Computed values

| Crystal | Symmetry | Theory | Result |
|---|---|---|---|
| orthorhombic Cu3 In4 N5 Sr8 | Immm, orthorhombic | r2SCAN | total magnetic moment per atom 0.00 μ_B/atom |
| HfTaN2 | Pbcm | r2SCAN | enthalpy of formation -1.54 eV per atom |